Simulation summary

r²SCAN gives AgCuIrO₄ in #74 a magnetic moment of 0.14 μB/atom.
r²SCAN+rVV10 predicts that KAgTeBr₆ in #149 has an electrons per atom (filled shells, Te 5p) of 2.8, an electrons per atom (filled shells, Br 4p) of 5.4 and a band centre from the valence band top (filled shells, Br 4p) of -2.08 eV.
r²SCAN+rVV10 predicts that NbSe₂Br₂ in #12 has a gap slope with pressure of -148 meV/GPa, a theoretical gap slope with log volume of 3.27 eV, a theoretical least direct gap slope with log volume of 2.80 eV and a hydrostatic bulk modulus of 22.0 GPa.
HSE predicts that FrGaHP₃O₁₀ in #5 has a theoretical least direct gap of 6.81 eV, a theoretical band gap with spin-orbit coupling of 6.75 eV and a theoretical least direct gap with spin-orbit coupling of 6.80 eV.
r²SCAN+rVV10 predicts that NaBC₆H₃F₅ in #4 has a quadrupole coupling size (B) of 0.216 MHz and a highest NQR line (B) of 0.115 MHz.
r²SCAN predicts that Ba₂SrAl₂Si₂ in #71 has a states at the Fermi level per eV per atom of its element (Ba 5d) of 0.44, a states at the Fermi level per eV per atom of its element (Sr 4d) of 0.45, a states at the Fermi level per eV per atom of its element (Al 3p) of 0.21 and a states at the Fermi level per eV per atom of its element (Si 3p) of 0.11.
r²SCAN gives Na2PdIrF8 in P-1 an electron mass (at 10° from the normal to the ac plane) of 49 m_e.
r²SCAN gives ruthenium monosilicide in #71 a colour CIELAB (L*) of 69, a colour CIELAB (a*) of 1, a colour CIELAB (b*) of -3 and a colour CIELAB (C*) of 3.